Calculated properties

formula & theory & elastic constant C33 [GPa] & elastic constant C44 [GPa] & elastic constant C66 [GPa] \\
\hline
niningerite (MgS) & AM05 & 149 & 54.2 & 54.2 \\